Simulation summary

cobalt monoaluminide (Pm-3m, no. 221), in uniaxial strain normal to (111), lateral lattice held by DFT (r2SCAN) (remark: run without spin, though a magnetic state lies lower at the highest stress) -> in-plane normal stress component parallel to [1-10] at the stress maximum (positive if tensile) 15.4 GPa, normal stress σ acting in the plane at 90° to [1-10], at the highest point of the stress-strain curve (σ > 0 in tension) 15.4 GPa, smallest cobalt–aluminum separation at maximum stress between atoms that were neighbours at zero strain 2.52 Å, d_max(Co–Al) at peak stress over pairs that are neighbors at zero strain 3.10 Å, shortest interatomic distance d(Co–Co) at the highest stress for pairs that were neighbours before straining 3.09 Å, largest separation of initially neighboring cobalt atoms at the highest stress reached 3.09 Å